LAK on r2SCAN geometries gives an In atom (bonded to 5 O; 3.21 Å from the defect) at interstitial H (charge -1; as a hydroxyl; nearest metals Ga at 2.5 Å, Ga at 2.7 Å, In at 2.7 Å, Zn at 2.7 Å and Ga at 2.8 Å) in amorphous InGaZnO4 (remark: such values missed their lab check, which had only other elements; a learned potential made the glass; it may ionize in a larger cell; metals trap two of the electrons, and in HSE06 such forms are almost never as stable as charge +1; includes a lasting rearrangement of the glass) a C_Q (e²qQ/h) of ¹¹⁵In of 255 MHz.